First-principles data

Formula	Space group	System	Method	Heat of formation [eV per atom]	experiment
PuCuHg	P6_3/mmc	-	DFT (r2SCAN)	-0.23	-
La3AgO5	P3m1	-	DFT (r2SCAN)	-3.07	-
SnMo2Se5	P-1	-	r2SCAN+rVV10	-0.67	-
Ni2V2O7	P21/c	-	r2SCAN+U	-1.99	-
TlAgF4	P2_1/c	-	DFT (r2SCAN)	-1.73	-
BaCuFeF6	P2_1/c	-	r2SCAN+U	-2.84	-
In2AsN	I-42d	-	r2SCAN+rVV10	-0.15	-
K3LiGe2Si2	Pnma	-	DFT (r2SCAN)	-0.25	-
In5Si2	P-3m1	-	DFT (r2SCAN)	0.01	-
Ag2HfV2O8	P-3	no spin	r2SCAN+U	-2.22	-
Li5Mn7O16	R3	-	r2SCAN+U	-2.07	-
Li2CrVO4	I-4m2	-	r2SCAN+U	-2.41	-
FeMoF6	Pmn21	-	r2SCAN+U	-2.70	-
Bi2Se3	P21/c	-	r2SCAN+D4	-0.36	Bi2Se3 (R-3m): formation enthalpy = -33.5 kcal/mol (298 K, high-temperature calorimetry)
ZnScO2	P3m1	-	DFT (r2SCAN)	-2.74	-
WMo	Cmmm	-	DFT (r2SCAN)	0.00	-